DFT results

## Cd2ZnS3 in Pmn2_1, No. 31
r²SCAN results
calculated band gap: 1.74 eV